DFT results

Within WC, Mo$_2$P$_3$ (P-6m2) (biaxial ε$_∥$ = +1.5%, (0001) plane) is found to have a DOS within ~0.2 eV of E$_F$ of 0.211 states/eV per atom.